Calculated properties

PbNi2TlF9 [C2/c] was studied in r2SCAN, where its net magnetic moment μ equals 0.00 μB per atom.
Within PBE, Cs4NiAs2Cl12 [R-3m] is found to have a net magnetic moment μ of 0.11 μB per atom.
Cr3PtN [Pm-3m] (+1.2% biaxial strain in the (111) plane) was studied in PBEsol, where its net magnetic moment μ equals 0.24 μB per atom.
RuCo [R-3m] was studied in PBEsol (remark: not the ground state), where its net magnetic moment μ equals 0.44 μB per atom.
Within LDA, Fe3Ni3O8 [Imm2] (remark: doubtful) is found to have a net magnetic moment μ of 0.43 μB per atom.
Within r2SCAN, MnFe6Pd [P4/mmm] is found to have a net magnetic moment μ of 2.62 μB per atom.
Within PBE, MnFeNi2 [Pmmm] (+2% biaxial strain in the (100) plane, other dimensions held) is found to have a net magnetic moment μ of 1.91 μB per atom.
Within PBE, V6Co8Ni8Ge7 [Fm-3m] is found to have a net magnetic moment μ of 0.13 μB per atom.